Calculated properties

| crystal | system | theory | remark | quadrupole coupling eQVzz/h of ⁷³Ge [MHz] | net spin on the atom (in its Voronoi cell) [electrons] |
|---|---|---|---|---|---|
| quartz-type germanium dioxide | fluorine-on-oxygen substitution, charge 0, spin 1/2, about C1 symmetry, nucleus: Ge with 3 O at 1.77 to 1.78 Å, with the most spin | PBEsol on HSE06 geometries | this charge is never the stable one | -14.7 | 0.415 |